Computed values

Rb2SiS4 (space group C2/m); r2SCAN+rVV10; electric field gradient Vzz at Si -4.16 ×10²¹ V/m²; Si quadrupolar asymmetry parameter ηQ 0.31